At the HISS level, substitutional N on an O site near the amorphous HfO₂/amorphous InGaZn₄O₇ interface (0.2 Å from interface 2 in a-InGaZn₄O₇, coordinated by 2 Hf and 1 Zn) (remark: one site in one model; a metastable level in HSE06; the glass itself may hold the carrier; the same calculation in HSE06 missed its lab check) shows an E_t − E_v (+2/+1), a-InGaZn₄O₇ of 2.62 eV.
According to TASK, substitutional C on an O site near the amorphous Al₂O₃/amorphous InGaZn₄O₇ interface (0.3 Å deep in a-Al₂O₃, measured from interface 1) (remark: one site in one model; a metastable level in HSE06; includes a wider rearrangement of the stack; the same calculation in HSE06 missed its lab check) has an E_t − E_v (+4/+3), a-InGaZn₄O₇ of 1.36 eV, an E_t − E_v (+3/+2), a-InGaZn₄O₇ of 1.17 eV, an E_t − E_v (+2/+1), a-InGaZn₄O₇ of 1.89 eV and an E_t − E_v (-1/-2), a-InGaZn₄O₇ of 1.84 eV.